DFT results

We ran r2SCAN on moganite (SiO₂) (C2/c, No. 15) (+3% uniaxial strain along [100], other dimensions held) and found that its E_strained − E_unstrained is 2.235 meV/atom and its tension-positive uniaxial stress is 2.328 GPa.
We ran r2SCAN+D3(BJ) on LuHI₂ (P6₃/mmc, No. 194) (-0.8% uniaxial strain along [11-20]) and found that its E_strained − E_unstrained is 0.533 meV/atom and its tension-positive uniaxial stress is -0.699 GPa.
We ran SevenNet-0 (machine-learned potential) on Ga₄Al₂PSb₅ (P3m1, No. 156) (+1.5% uniaxial strain along [1-100]) and found that its E_strained − E_unstrained is 0.988 meV/atom and its tension-positive uniaxial stress is 0.742 GPa.
When ScSb₃Se₆ (R3̄m, No. 166) (+0.5% biaxial strain in the (0001) plane) is calculated with rev-vdW-DF2, the E_strained − E_unstrained is 0.354 meV/atom and the mean in-plane stress (negative in compression) is 0.459 GPa.
We ran GFN1-xTB (tight binding) on ordered InP₀.₈Sb₀.₂ (I4̄m2, No. 119) (+1.5% uniaxial strain along [001], other dimensions held) and found that its E_strained − E_unstrained is 1.644 meV/atom and its tension-positive uniaxial stress is 1.243 GPa.
We ran r2SCAN on ordered Mg₀.₅Zn₀.₅O (Cm, No. 8) (-1.6% biaxial strain in the (001) plane) and found that its E_strained − E_unstrained is 3.710 meV/atom and its mean in-plane stress (negative in compression) is -3.082 GPa.
We ran r2SCAN on V₂MoSn (Ama2, No. 40) (+0.75% biaxial strain in the (010) plane) and found that its E_strained − E_unstrained is 1.518 meV/atom and its mean in-plane stress (negative in compression) is 2.194 GPa.
When TiRh₇ (Fm3̄m, No. 225) (-1% biaxial strain in the (110) plane) is calculated with r2SCAN, the E_strained − E_unstrained is 4.983 meV/atom and the mean in-plane stress (negative in compression) is -5.909 GPa.
When NiAl₃ (Pmmm, No. 47) (+1.6% biaxial strain in the (001) plane) is calculated with SCAN (remark: doubtful), the E_strained − E_unstrained is 2.326 meV/atom.
When Ba3Mg4Zn2Sb6 (P31m) (-1.6% uniaxial strain along [11-20]) is calculated with PET-MAD-S 1.6 (machine-learned potential), the E_strained − E_unstrained is 1.574 meV/atom and the tension-positive uniaxial stress is -1.007 GPa.
We ran MACE-MPA-0 (machine-learned potential) on Li₂SnF₆ (P321, No. 150) (-1% biaxial strain in the (10-10) plane) and found that its E_strained − E_unstrained is 0.461 meV/atom and its mean in-plane stress (negative in compression) is -0.603 GPa.
When L12 FePt₃ (Pm3̄m, No. 221) (-0.8% uniaxial strain along [111]) is calculated with MEAM (force field) (remark: not the ground state), the E_strained − E_unstrained is 0.699 meV/atom and the tension-positive uniaxial stress is -1.975 GPa.
We ran SevenNet-l3i5 (machine-learned potential) on TiW₂AlC₂ (P6₃/mmc, No. 194) (+1.5% biaxial strain in the (0001) plane) and found that its E_strained − E_unstrained is 5.186 meV/atom and its mean in-plane stress (negative in compression) is 4.429 GPa.
We ran MACE-MPA-0 (machine-learned potential) on monoclinic Ba₂BiTaO₆ (+3% biaxial strain in the (010) plane) and found that its E_strained − E_unstrained is 19.16 meV/atom and its mean in-plane stress (negative in compression) is 5.985 GPa.
We ran PET-OMat-S (machine-learned potential) on TaPd (P4/nmm, No. 129) (+2% uniaxial strain along [100], other dimensions held) and found that its E_strained − E_unstrained is 4.678 meV/atom and its tension-positive uniaxial stress is 4.364 GPa.
When AuCu₃ (I4/mmm, No. 139) (+4.5% uniaxial strain along [001], other dimensions held) is calculated with PET-OMat-S (machine-learned potential), the E_strained − E_unstrained is 13.22 meV/atom and the tension-positive uniaxial stress is 6.768 GPa.
We ran PBEsol on Ge3SeTe2 (Pmmn) (-1.2% uniaxial strain along [100]) and found that its E_strained − E_unstrained is 1.047 meV/atom and its tension-positive uniaxial stress is -1.049 GPa.
We ran MACE-MPA-0 (machine-learned potential) on ordered MnCo₂Si₀.₅Ge₀.₅ (P4/mmm, No. 123) (-1% biaxial strain in the (001) plane) and found that its E_strained − E_unstrained is 1.406 meV/atom and its mean in-plane stress (negative in compression) is -1.961 GPa.
We ran CHGNet 0.3.0 (machine-learned potential) on Cu₄O₃ (I4₁/amd, No. 141) (-0.8% biaxial strain in the (110) plane) and found that its E_strained − E_unstrained is 0.306 meV/atom and its mean in-plane stress (negative in compression) is -0.497 GPa.
When YBO₂Se (Cmc2₁, No. 36) (+2.4% uniaxial strain along [010], other dimensions held) is calculated with r2SCAN, the E_strained − E_unstrained is 2.138 meV/atom and the tension-positive uniaxial stress is 1.698 GPa.
We ran PET-OMat-S+D3(BJ) (machine-learned potential) on chalcopyrite AgAlS2 (I-42d) (+2% biaxial strain in the (100) plane, other dimensions held) and found that its E_strained − E_unstrained is 7.382 meV/atom and its mean in-plane stress (negative in compression) is 2.717 GPa.
When stannite Cu₂ZnGeTe₄ (+3.38% shear strain between [001] and [100]) is calculated with PBEsol, the E_strained − E_unstrained is 3.249 meV/atom and the tangential stress is 1.128 GPa.
We ran r2SCAN on NiAgGa₄ (P4/mmm, No. 123) (-3% uniaxial strain along [001], other dimensions held) (remark: doubtful) and found that its E_strained − E_unstrained is 5.971 meV/atom.
When MnFeGe (Pmmn, No. 59) (+1.6% biaxial strain in the (001) plane) is calculated with PBEsol, the E_strained − E_unstrained is 5.064 meV/atom and the mean in-plane stress (negative in compression) is 4.121 GPa.
We ran MACE-MPA-0 (machine-learned potential) on LaCo (P63/mmc) (+1% biaxial strain in the (0001) plane) and found that its E_strained − E_unstrained is 1.679 meV/atom and its mean in-plane stress (negative in compression) is 1.208 GPa.
When ordered SbTeSe₀.₇₅S₀.₂₅ (P1, No. 1) (-3% uniaxial strain along [010]) is calculated with PBEsol, the E_strained − E_unstrained is 2.710 meV/atom and the tension-positive uniaxial stress is -0.846 GPa.
We ran SevenNet-l3i5+D3(BJ) (machine-learned potential) on SnTeS₄ (P1̄, No. 2) (+1% biaxial strain in the (100) plane) and found that its E_strained − E_unstrained is 0.865 meV/atom and its mean in-plane stress (negative in compression) is 0.579 GPa.
When CoNiAgCu (Pmm2, No. 25) (+1% uniaxial strain along [001], other dimensions held) is calculated with MACE-MPA-0 (machine-learned potential), the E_strained − E_unstrained is 0.849 meV/atom and the tension-positive uniaxial stress is 2.020 GPa.
We ran rev-vdW-DF2 on ordered In₀.₅Al₀.₅Sb (R3m, No. 160) (-2% biaxial strain in the (0001) plane) and found that its E_strained − E_unstrained is 7.837 meV/atom and its mean in-plane stress (negative in compression) is -1.953 GPa.
When CsTmS2 (R-3m) (-1% biaxial strain in the (0001) plane) is calculated with SevenNet-l3i5 (machine-learned potential), the E_strained − E_unstrained is 1.550 meV/atom and the mean in-plane stress (negative in compression) is -0.879 GPa.
We ran BEEF-vdW on CuAgB₂Se₄ (I4̄, No. 82) (+0.5% biaxial strain in the (001) plane) and found that its E_strained − E_unstrained is 0.247 meV/atom and its mean in-plane stress (negative in compression) is 0.432 GPa.
We ran SevenNet-0 (machine-learned potential) on D019 Ti₃Al (+2.4% biaxial strain in the (10-10) plane, other dimensions held) and found that its E_strained − E_unstrained is 13.03 meV/atom and its mean in-plane stress (negative in compression) is 4.959 GPa.